tetragonal Ag5Sc4La [P4/mmm, No. 123] | r2SCAN | minimum over directions of the phonon-limited resistivity ρ at 300 K (r2SCAN, with SOC correction if any) 28.28 μΩ-cm
orthorhombic Ti3CBi [Cmcm, No. 63] | r²SCAN+rVV10 | density 7.58 g/cm³ | energy above the lowest-energy combination of other phases -21 meV per atom | cohesive energy per atom 5.62 eV per atom | total density of states (TDOS) at EF 0.57 per eV per atom
orthorhombic Nb2Cr2MgS8 [Imm2, No. 44] | time-dependent r²SCAN | main EELS peak energy (TDDFT) 21.5 eV
FeMoO4 [P-1] | HSE06 | calculated smallest direct band-gap energy Eg,dir 2.00 eV
BeSnP2 [I-42d] | a fit to the RPA's screening (on r²SCAN's bands) | range-separation parameter of the model dielectric function 1.25 Å⁻¹
tetragonal Ta2Ge [I4/mcm, No. 140] | r2SCAN | total magnetic moment per atom 0.00 μ_B/atom
rhombohedral Cu4CaAs2 [R-3m, No. 166], element: Ca | r²SCAN, harmonic | min. optical phonon freq. at Γ (DFT-r2SCAN, neg. if imag.) 68 cm⁻¹ | highest zone-centre mode frequency from r²SCAN, neglecting LO–TO splitting 210 cm⁻¹ | softest cell-doubling zone-boundary phonon in r2SCAN (imaginary frequencies given as negative) -43 cm⁻¹ | phonon ω_min (r2SCAN, negative if imaginary, else 0) -43 cm⁻¹ | r²SCAN maximum phonon frequency ω_max 235 cm⁻¹
monoclinic CsSbS2 [P21/c, No. 14] | r2SCAN | calculated EP at the smallest direct gap 0.28 eV